Relaxed structures from a DFT study of the aqueous oxidation of the Si-Si bond of SiF3-Si(OH)3 (a cluster model of silicon) by peracetic acid; 3 further explicit waters, multistep oxidation

They can include metastable forms and fragments. Learned potentials proposed many of the starting structures.

The reactants' complex (2 C, 3 F, 13 H, 9 O and 2 Si atoms, singlet), relaxed in B3LYP-D4 in a continuum of water:
29
pbc="F F F"
O 1.563 -3.253 -0.386
Si 0.547 -1.964 -0.351
O 0.076 -1.507 -1.836
O 1.402 -0.853 0.486
Si -1.413 -2.543 0.787
F -1.401 -4.095 1.223
F -2.776 -2.409 -0.05
F -1.667 -1.775 2.172
O -1.43 0.255 0.131
O -1.878 1.114 1.18
C -0.905 1.435 2.058
C -1.449 2.27 3.173
O 0.25 1.071 1.945
O -0.864 1.952 -1.728
O 3.198 0.726 -1.008
O 1.247 0.656 -2.873
H 1.379 -3.986 -0.994
H 0.515 -0.741 -2.301
H 0.91 -0.12 0.941
H -1.231 0.916 -0.626
H -0.767 3.115 3.343
H -2.464 2.629 2.963
H -1.46 1.649 4.083
H -0.109 1.564 -2.236
H -1.58 2.063 -2.372
H 4.015 0.246 -1.213
H 2.696 0.134 -0.406
H 2.06 0.743 -2.308
H 1.537 0.706 -3.797

The products' complex (2 C, 3 F, 13 H, 9 O and 2 Si atoms, singlet), relaxed in B3LYP-D4 in a continuum of water:
29
pbc="F F F"
O 1.651 0.14 -1.176
Si 0.305 -0.753 -1.444
O -0.696 0.049 -2.425
O 0.611 -2.2 -2.098
Si -0.404 -0.99 1.608
F -1.852 -0.774 2.211
F 0.108 -2.385 2.163
F 0.547 0.109 2.24
O -0.425 -0.961 0.032
O -2.341 1.845 -1.237
C -2.468 1.954 -0.016
C -3.789 1.865 0.689
O -1.445 2.156 0.791
O 0.875 2.629 -0.29
O 2.307 -3.518 -0.495
O 3.368 -1.12 0.487
H 2.345 -0.242 -0.575
H -1.245 0.775 -2.041
H 1.227 -2.784 -1.573
H -0.571 2.309 0.292
H -4.595 1.66 -0.025
H -3.741 1.07 1.448
H -3.984 2.811 1.217
H 0.817 3.227 -1.051
H 1.259 1.793 -0.645
H 1.838 -4.003 0.202
H 2.743 -2.765 -0.036
H 4.318 -1 0.325
H 3.24 -0.897 1.424

An intermediate (2 C, 3 F, 13 H, 9 O and 2 Si atoms, singlet), relaxed in B3LYP-D4 in a continuum of water:
29
pbc="F F F"
O -1.527 -1.334 -1.746
Si -0.596 -2.353 -0.795
O -1.282 -3.839 -0.967
O 0.878 -2.385 -1.504
Si -0.564 -1.699 1.479
F -1.143 -3.231 1.928
F 0.72 -1.839 2.486
F -1.792 -0.945 2.253
O 0.051 -0.13 0.821
O 0.28 0.882 1.841
C -0.303 2.049 1.559
C -0.097 3.04 2.663
O -0.93 2.275 0.534
O 1.393 1.434 -2.68
O -0.98 1.216 -1.847
O 2.331 -0.206 -0.744
H -2.492 -1.435 -1.705
H -1.363 -4.381 -0.167
H 1.519 -1.661 -1.3
H -1.208 0.231 -1.83
H 0.578 2.66 3.438
H 0.299 3.97 2.229
H -1.082 3.26 3.104
H 1.521 1.025 -3.551
H 1.882 0.858 -2.038
H -0.954 1.533 -0.888
H -0.011 1.309 -2.229
H 3.2 -0.245 -0.317
H 1.671 -0.057 -0.029
